crystal, symmetry, system, theory, remark, result
α-cristobalite SiO2(101) with a single-silanol density of 4.9 nm⁻², -, "band of the bend of CH bonded to two C (mixed with the motion of the slab's own bonds; the 8th highest in wavenumber of 8 such; one mode per cell) at the reacting site after the step O-H* + SiPh(OMe)3 → O-SiPh(OMe)2* + MeOH, cell area 1.6 nm²", DFT-PBEsol, "such values missed their lab check in r2SCAN+rVV10; another conformer than in r2SCAN+rVV10; the product may have lower forms; less sure, as it couples to atoms that were held", harmonic wavenumber 692 cm-1
hafnon (hafnium orthosilicate), -, "Bi incorporated on the Hf sublattice, total magnetization (μB): 1 for q = 0, 0 for q = -1", DD-r²SCAN + one-dimensional multiphonon theory with HSE06 coupling, "other routes probably dominate; such values missed their lab check badly, and real capture can be far faster", direct multiphonon capture cross-section at 300 K (hole capture at charge -1) 3.6e-24 cm²
"breaking of the Al-N bond in a cluster model of AlN, AlCl2(H2O)-NH2, on reaction with HF in the aqueous phase", -, "plus 3 explicit H2O, etchant conc. 1 M, route beginning with attachment of the incoming group to the metal", B3LYP-D4/C-PCM, "this method missed its lab check; the metal has fewer neighbors than in many solids, so may react far more easily than its film; the metal may hold too few waters; ωB97M-V's barriers on metals are below measured ones", Gibbs energy rise at 25 °C (between the two points that set ωB97M-V's barrier) 52.9 kJ/mol
"H adsorbed on clean Au(100), coverage 5.9 nm⁻²", -, "reaction H(g) → H(surface), 1.34 nm² surface cell", r²SCAN+rVV10, this method missed its lab check, mean reaction energy (from zero up to this coverage) -2.35 eV
Al2SbAs, P-4m2, "C on Al's site, an ordered alloy, with the pure elements as reservoirs", DFT-HSE06, not checked against measurements, formation energy with Fermi level in mid gap 5.07 eV; most stable charge with Fermi level in mid gap 1 e; formation energy with Fermi level at valence band top (charge +1) 4.39 eV; formation energy with Fermi level at valence band top (charge 0) 5.29 eV; formation energy with Fermi level at valence band top (charge -1) 6.50 eV
"bare, unpassivated (100) TiN", -, "surface Ti atom (bonded to H and 5 N; 0.1 Å above the adsorbate-free surface's top heavy atom; one of 2 alike) beside the adsorbed product of the step B2H6 → H* + B2H5* (B2H6 dissociates at its B-H bond), at a coverage of 0.86/nm²", PBEsol ΔSCF on r²SCAN+rVV10 geometries, "its lab check passed, but had no case like this; its calibration, in a metal, may not carry over; the product may have lower forms", "core-level Ti 2p3/2 binding energy (from the Fermi level, calibrated to one measured line) 454.89 eV"
"reaction WO2(OH)-OWO2OH + HO2⁻ (aq, W-O cleavage, anion O-O bond kept, WO3 cluster model)", -, "plus 3 explicit H2O, etchant conc. 1 M, route beginning with attachment of the incoming group to the metal", ωB97M-V/C-PCM//B3LYP-D4, "this method missed its lab check; the metal has fewer neighbors than in many solids, so may react far more easily than its film; the metal may hold too few waters; ωB97M-V's barriers on metals are below measured ones; forms with a further bridge, which can be much lower, were left out", "Gibbs energy barrier at 25 °C (largest rise from the reactants or any minimum reached first) 49.4 kJ/mol; log10 of the Eyring rate per bond in s⁻¹ (25 °C, 1 mol/L of etchant) 4.1"
pristine Pd(111), -, "ordered monolayer of the thiol C4H10S (R-SH → RS* + ½ H2, R = butyl), Γ = 3.81 molecules nm⁻², 1/cell", optB88-vdW on rev-vdW-DF2 geometries, not checked against measurements; r2SCAN+rVV10's magnetism here may be an artefact, "reaction energy per molecule (from the uncoated surface and the gas, negative if favourable) -1.96 eV"